When CO on AlN(0001) with 75% of top Al sites capped by OH and 25% by H2O (molecular adsorbate, areal density 1.00 nm⁻²) is calculated with r²SCAN+rVV10 (remark: the slab has an unscreened polarization field; the surface is metastable, as it has a lower form), the minimum nonbonded C(ads)···H(surf) distance is 2.30 Å and the largest C-O bond length change upon adsorption is 0.000 Å.
We ran optB86b-vdW on r²SCAN geometries on In migration by the vacancy mechanism in Ni2Si in Pnma (on Ni's site, paired with a vacancy of Ni, axes b < a < c, rich limits set by the pure elements or spontaneous vacancies, ignoring other compounds) (remark: the same calculation in r2SCAN missed its lab check; diffusion in real samples may be far faster) and found that its Ni-rich activation energy for diffusion via equilibrium vacancies is 2.14 eV and its Si-rich activation energy for diffusion via equilibrium vacancies is 1.33 eV.
When CH3OH on the Ru(0001) surface at a trimethylenemethane precoverage of 2.9 nm⁻² (1.02 nm² cell, tmm: trimethylenemethane) is calculated with RPBE//rev-vdW-DF2 (remark: the same calculation in rev-vdW-DF2 missed its lab check on clean surfaces; it binds differently on the clean surface), the shift in adsorption energy vs. the clean surface (positive if weaker) is 0.18 eV.
When the band of the rock of CH3 bonded to C (mixed with the antisymmetric Hf-O stretch of O bonded to C and Hf; the 4th highest in wavenumber of 5 such; one mode per cell) at the reacting site after the step O-H* + Hf(OiPr)4 → O-Hf(OiPr)3* + iPrOH on hydroxylated (101) face of α-cristobalite SiO2 with 4.9 OH nm⁻² present as single silanols (cell area 1.6 nm²) is calculated with r²SCAN+rVV10 (remark: such values missed their lab check in r2SCAN+rVV10; the product may have lower forms), the harmonic vibrational wavenumber ν̃ is 543 1/cm and the harmonic wavenumber after deuteration (H → D) is 477 1/cm.
We ran r²SCAN+rVV10 on the reaction P-O + H2S → P-SH + H-O of one molecule with one P-O bond in PSG with a cation fraction P/(P + Si) of 1/9 (model Si32P4O74) (1.58 Å P–O bond, the one site taken for a low TS, attacked P neighbours 4 O, leaving O neighbours 1 P and 1 Si, 143° to the bond, IS with the molecule adjacent) (remark: the glass is a bond-switching model) and found that its interatomic distance from the attacked P center to the leaving-group O is 1.57 Å, its internuclear distance r between the attacked phosphorus and the sulfur of the attacking molecule is 4.77 Å, its distance d(S–H) between the molecule's S and the H being transferred is 1.34 Å and its distance of the transferred hydrogen atom from the leaving oxygen atom is 4.96 Å.
When the reaction O-AlCl2* + H2O → O-AlCl(OH)* + HCl (co-reactant's ligand exchange; following O-H* + AlCl3 → O-AlCl2* + HCl; the grafted Al is bonded to one O and one OH of the surface) on a-HfO2 surface with an areal OH density of 6.7 × 10¹⁴ cm⁻² (1.19 nm² supercell) is calculated with RPBE//r²SCAN+rVV10 (remark: not checked against measurements; one patch of a glass that a learned potential made), the energy of adsorption of the unreacted species (exothermic taken as negative) is -0.08 eV, the reaction energy after byproduct desorption, relative to the separated reactants is 0.41 eV, the reaction energy from separated reactants to separated products at the most favorable site found is 0.31 eV, the reaction energy ΔE from non-interacting reactants to adsorbed products, desorption not included is 0.29 eV and the energy of desorption of the volatile reaction product is 0.12 eV.
When a phosphorus dopant on an indium site (P_In) in ZnInGaO4 in R3m (ordered host, 1×10²⁰ defects per cm³ in charge state +2, excluding free-carrier scattering) is calculated with PBEsol (partly with r²SCAN force constants) + T-matrix and Boltzmann transport (remark: the same calculation in r2SCAN missed its lab check on dopants that give free carriers; the defect's scattering is probably a little low; the real, disordered material conducts heat much less well), the ⟨τ_ph-def⁻¹⟩ at 0.5 THz is 0.044 ns⁻¹, the ⟨τ_ph-def⁻¹⟩ at 1 THz is 0.73 ns⁻¹, the ⟨τ_ph-def⁻¹⟩ at 1.5 THz is 3.8 ns⁻¹ and the ⟨τ_ph-def⁻¹⟩ at 2 THz is 16 ns⁻¹.
We ran DD-r²SCAN on a gold dopant on a zirconium site (Au_Zr) in m-ZrO2 (M_tot = 0 μ_B at q = +1, M_tot = 1 μ_B at q = 0) (remark: one charge is never the lowest (negative U)) and found that its mass-weighted displacement ΔQ between charge states +1 and 0 is 4.10 amu^½ Å and its peak atomic displacement for the +1/0 charge-state pair is 0.70 Å.
We ran r²SCAN with HSE06 band edges + a hydrogenic model with r²SCAN's band mass on gold in an interstitial position (Au_i) in wurtzite InN (remark: an unsure finite-size correction; a lower state may be missing; spin-orbit coupling matters here, and is left out; less sure for a partly filled d or f shell; this method missed its lab check) and found that its donor level (+1/0) above E_v is 0.67 eV and its donor level (+1/0) below E_c is 0.01 eV.
We ran DD-PBE0 on HSE06 geometries on the boron-magnesium pair (B_Si–Mg_Si) in 4H-SiC (4H polytype, charge -1, spin 1, on the quasi-cubic site of Si and the quasi-cubic site of Si, about C1 symmetry, nucleus: B with 4 C at 1.67 to 1.78 Å, part of the defect, 1.67 Å from the atom with the most spin) (remark: the ground state is unsure) and found that its isotropic hyperfine parameter a for ¹¹B is -9.53 MHz, its dipolar hyperfine coupling T of ¹¹B (A∥ = a_iso + 2T) is 0.88 MHz and its net unpaired spin inside the atomic Voronoi polyhedron is 0.002 electrons.
We ran DFT (LDA) on perovskite CaTiO3 with 4 Ca replaced by Na and 4 Ti by Ta in a supercell of 8 formula units (SQS, no configurational averaging, zero stress, space group: P1, pseudocubic axes: a ≤ b ≤ c) (remark: not checked against measurements; the perovskite cell's tilts and polarity may come from its cation order; includes local shifts around the defects) and found that its mean Ti polar displacement along the a axis is 0.013 Å, its mean polar displacement Δ_Ti along b is 0.056 Å and its c component of the average Ti polar displacement is 0.073 Å.
When antipolar o-ZrO2 (Pbca) with 6.25% In cation substitution compensated by 1.56% vacancies on the O sublattice (film constrained in plane to the (001) net of the polar phase, biaxially strained by -2%, own lowest-energy orientation, alloy modeled by one Zr30In2O63 SQS) is calculated with DFT (r2SCAN) (remark: not checked against measurements), the shortest pseudocubic lattice parameter is 4.978 Å, the intermediate pseudocubic lattice parameter is 5.180 Å and the longest pseudocubic lattice constant is 5.280 Å.
We ran r²SCAN+rVV10 on the etch step CCl4(g) → CCl3 (on 2 Ga) + Cl (on 1 Ga), where the CCl3 is held only through its Cl, with no bond from its C to the surface (CCl4 breaking its C-Cl bond) on GaN(10-10) (clean surface) (0.99 nm² surface cell) and found that its ZPE correction to E_ads (before reaction) is 0.02 eV.
When the strontium-titanium pair (Sr_Hf–Ti_Hf) in HfZrO4 in Pc (polar orthorhombic phase, Hf and Zr in alternate (001) planes, charge -1, spin 1/2, about C1 symmetry, nucleus: Zr with 7 O at 2.02 to 2.40 Å, 2.1 Å from the atom with the most spin) is calculated with PBEsol on HSE06 geometries (remark: this charge is never the stable one), the ⁹¹Zr quadrupole coupling constant C_Q is 26.3 MHz and the net unpaired spin inside the atomic Voronoi polyhedron is -0.008 electrons.
When In-substituted anatase TiO2 with 2 In on the Ti sublattice and 1 vacancy on the O sublattice per 16 f.u. (most stable of the configurations tested, unstressed) is calculated with DFT-PBEsol (remark: the same calculation in r2SCAN+rVV10 missed its lab check; the rutile cell can't hold a distortion that may lower it; these methods wrongly put other TiO2 phases below rutile), the energy relative to rutile is -30.3 meV per formula unit.
We ran DFT (r2SCAN) on the sulfur-zinc pair (S_As–Zn_Ga) in CuAu-I ordered InGaAs2 (q = 0, mostly random alloy modeled by alternating In/Ga (001) layers) and found that its As Bader charge averaged over 2 atoms located 3.1 Å from the center of the defect is -0.70 e, its q_Bader(Ga) for one atom 3.2 Å from the defect center is 0.77 e, its q_Bader(As) for one atom 3.2 Å from the defect center is -0.71 e, its In Bader charge averaged over 2 atoms located 3.3 Å from the center of the defect is 0.80 e, its As Bader charge averaged over 2 atoms located 4.2 Å from the center of the defect is -0.69 e and its As Bader charge averaged over 2 atoms located 4.3 Å from the center of the defect is -0.69 e.